Calculated properties

An O atom (bonded to 3 In and 1 Zn; 3.52 Å from the defect) at interstitial H (charge +1; as a hydroxyl; nearest metals Ga at 2.4 Å, In at 2.6 Å, In at 2.8 Å, In at 2.9 Å and Zn at 3.2 Å) in amorphous In-Ga-Zn oxide (In:Ga:Zn = 10:1:1) was studied in HSE06 on r2SCAN geometries (remark: such values missed their lab check; a learned potential made the glass; includes a lasting rearrangement of the glass), where its ¹⁷O quadrupolar coupling constant C_Q equals -2.42 MHz.
An O atom (bonded to 1 In and 2 Ga; 3.99 Å from the defect) (the lower in coupling of 2 such) at an O vacancy holding two H (charge 0; as two H on metals; the missing O was bonded to 3 Ga; nearest metals Ga at 1.9 Å, Ga at 2.3 Å, Ga at 2.4 Å, Ga at 2.9 Å and Ga at 3.0 Å) in amorphous In-Ga oxide (In:Ga = 1:2) was studied in LAK on r2SCAN geometries (remark: such values missed their lab check; a learned potential made the glass), where its ¹⁷O quadrupolar coupling constant C_Q equals 4.75 MHz.